## Y4GaSb (space group R-3m, rhombohedral)
optB88-vdW results
average DOS within approximately ±0.2 eV of the Fermi level: 0.962 states/eV per atom

## Ga3Al3N2P4 (space group Cm, monoclinic), (010) in-plane biaxial strain of +1.6%
SevenNet-0+D3(BJ) (machine-learned potential) results
cell volume per atom: 17.5 Å³/atom